Simulation summary

With r2SCAN meta-GGA, we obtain for BiGa₂IrO₈ (No. 65) a nearest neighbours (Ir–O) of 1.94 Å, a nearest neighbours (Ga–O) of 1.98 Å and a nearest neighbours (Bi–O) of 2.07 Å. With r2SCAN meta-GGA, we obtain for CaTe₂O₅ (No. 60) a nearest neighbours (Te–O) of 1.85 Å and a nearest neighbours (Ca–O) of 2.31 Å. With r2SCAN+U, we obtain for MnPd₂F₈ (No. 15) a nearest neighbours (Mn–F) of 1.81 Å and a nearest neighbours (Pd–F) of 1.94 Å. With r2SCAN meta-GGA, we obtain for LaRh₂ZnSi (No. 129) a nearest neighbours (Rh–Si) of 2.40 Å, a nearest neighbours (Rh–Zn) of 2.61 Å and a nearest neighbours (La–Rh) of 3.07 Å. With r2SCAN meta-GGA, we obtain for K₃ReO₄ (No. 121) a nearest neighbours (Re–O) of 1.82 Å and a nearest neighbours (K–O) of 2.67 Å. With r2SCAN meta-GGA, we obtain for MgPdIr₂O₆ (No. 65) a nearest neighbours (Pd–O) of 1.96 Å, a nearest neighbours (Ir–O) of 2.00 Å and a nearest neighbours (Mg–O) of 2.19 Å. With r2SCAN meta-GGA, we obtain for Ni₅Ag₃ (No. 65) a nearest neighbours (Ni–Ni) of 2.56 Å and a nearest neighbours (Ni–Ag) of 2.57 Å. With r2SCAN+rVV10, we obtain for Sr₃BiTe₄ (No. 139) a nearest neighbours (Bi–Te) of 3.20 Å and a nearest neighbours (Sr–Te) of 3.28 Å. Calculations on MgZn2-type UNi₂ with r2SCAN meta-GGA yield a nearest neighbours (Ni–Ni) of 2.42 Å and a nearest neighbours (U–Ni) of 2.87 Å. With r2SCAN meta-GGA, we obtain for Sr₃ZrTi₂O₉ (No. 164) a nearest neighbours (Ti–O) of 1.94 Å, a nearest neighbours (Zr–O) of 2.07 Å and a nearest neighbours (Sr–O) of 2.77 Å. With r2SCAN meta-GGA, we obtain for BaPd₂In₂ (No. 139) a nearest neighbours (Pd–In) of 2.71 Å and a nearest neighbours (Ba–Pd) of 3.50 Å. Calculations on LiBa₂B₅O₁₀ (No. 11) with r2SCAN meta-GGA yield a nearest neighbours (B–O) of 1.33 Å, a nearest neighbours (Li–O) of 1.86 Å and a nearest neighbours (Ba–O) of 2.65 Å. Calculations on ThRh₂Ga (No. 194) with r2SCAN meta-GGA yield a nearest neighbours (Rh–Ga) of 2.61 Å and a nearest neighbours (Th–Rh) of 2.96 Å. With r2SCAN+U, we obtain for CaMn₆SiO₁₂ (No. 142) a nearest neighbours (Si–O) of 1.62 Å, a nearest neighbours (Mn–O) of 1.88 Å and a nearest neighbours (Ca–O) of 2.29 Å. With r2SCAN meta-GGA, we obtain for LiYCuIn (No. 216) a nearest neighbours (Li–In) of 2.88 Å and a nearest neighbours (Y–Cu) of 2.88 Å. Calculations on VCrC (No. 156) with r2SCAN meta-GGA yield a nearest neighbours (Cr–C) of 1.96 Å and a nearest neighbours (V–C) of 2.00 Å. Calculations on TaCu₅Au₄ (No. 123) with r2SCAN meta-GGA yield a nearest neighbours (Cu–Au) of 2.65 Å and a nearest neighbours (Ta–Cu) of 2.68 Å. With r2SCAN+U, we obtain for Li₃CoFeO₅ (No. 12) a nearest neighbours (Fe–O) of 1.85 Å, a nearest neighbours (Co–O) of 1.91 Å and a nearest neighbours (Li–O) of 1.95 Å. With r2SCAN meta-GGA, we obtain for Ag₃ClF₅ (No. 12) a nearest neighbours (Ag–F) of 2.02 Å and a nearest neighbours (Ag–Cl) of 2.39 Å. With r2SCAN meta-GGA, we obtain for Ti₃Sn (No. 59) a nearest neighbours (Ti–Ti) of 2.83 Å and a nearest neighbours (Ti–Sn) of 2.88 Å. Calculations on MgNb₂Ir₃ (No. 123) with r2SCAN meta-GGA yield a nearest neighbours (Nb–Ir) of 2.71 Å and a nearest neighbours (Mg–Ir) of 2.74 Å. With r2SCAN+rVV10, we obtain for C₈H₆BrCl₃O (No. 2) a nearest neighbours (C–H) of 1.08 Å, a nearest neighbours (C–O) of 1.36 Å, a nearest neighbours (C–C) of 1.39 Å, a nearest neighbours (C–Cl) of 1.72 Å and a nearest neighbours (C–Br) of 1.96 Å. With r2SCAN meta-GGA, we obtain for Pd₅Cu₄Ga (No. 123) a nearest neighbours (Pd–Cu) of 2.56 Å and a nearest neighbours (Pd–Ga) of 2.59 Å. With r2SCAN+U, we obtain for NaCoF₄ (No. 14) a nearest neighbours (Co–F) of 1.82 Å and a nearest neighbours (Na–F) of 2.22 Å.